| formula | symmetry | system | functional | remark | result |
|---|---|---|---|---|---|
| petedunnite (CaZnSi2O6) | C2/c | Li on Zn's site | HSE | further charges may be stable | transition level above valence band (0/-1) 0.68 eV; transition level below conduction band (0/-1) 5.49 eV |
| MgCdSe2 | P3m1 | indium incorporated on the cadmium sublattice, defect formation energy minimized over growth conditions | r2SCAN+rVV10 with HSE06 band edges | further charges may be stable | formation energy with Fermi level at valence band top (charge +1) -1.43 eV; formation energy with Fermi level at valence band top (charge -1) 3.62 eV |